Pb2SnS2Se (Imm2) | DFT (PBEsol) | longest distance from Pb to its first shell of neighbours: 3.053 Å